Simulation summary

Compound; Symmetry; System; Functional; Remark; Result
CuCdAlS3; C222; -; TASK; -; theoretical energy gap 2.3 eV
InAsSe; Pm; wavelength: 850, thickness: 600, diameter: 5, bias: 1.2, gap: HSE06, bands: hse06; HSE06, with r²SCAN's spin-orbit correction; -; theoretical photodiode band gap 1.46 eV
ZnTe; F-43m; temperature: 300, grain: 20, mass of: Zn, mass: 24.3; Boltzmann equation in r²SCAN+rVV10, with Zn's mass set to 24.3; -; "average lattice thermal conductivity at room temperature (BTE, r2SCAN) with the atomic mass of one element changed 26.25 W/(m K); maximum directional κ_L at room temperature from the r2SCAN phonon Boltzmann transport equation with one element's mass modified 26.25 W/(m K); minimum over directions of the lattice thermal conductivity κ_l at room temperature from r2SCAN Boltzmann transport with mass substitution on one element 26.25 W/(m K); lattice thermal conductivity anisotropy κ_max/κ_min at room temperature with one element's mass changed (BTE, r2SCAN) 1.00; isotopically pure average lattice thermal conductivity at room temperature (r2SCAN, BTE, one element's mass changed) 28.85 W/(m K); mean relative phonon linewidth at room temperature (BTE, r2SCAN, one element's mass changed) 0.60 %"
W2CoB2; Immm; -; Ziman's formula (on r²SCAN's electron-phonon coupling, with PBEsol's spin-orbit correction); -; temperature coefficient of the phonon-limited resistivity at room temperature (r2SCAN, with any spin-orbit correction) 0.426 % per K
BaSb8; P-1; -; DFT (r2SCAN); -; "density ρ 5.62 g/cc; energy above the lowest-energy combination of other phases 54 meV/atom; cohesive energy per atom 2.74 eV per atom"
NaCu2NbS4; Ama2; -; HSE06 with spin-orbit coupling; -; Rashba character of the spin texture around the valence band maximum in HSE06 0.00 %
Sr3Ag; Cmcm; -; DFT (r2SCAN); the magnetic order is undecided; "maximum atomic magnetic moment μ_max 0.02 μ_B; saturation magnetisation μ_0M_s 0.01 T; abs(P(E_F)) 4 %"
wadeite-type Rb2TiSi3O9; -; -; DFT (r2SCAN); -; E_f -3.0 eV per atom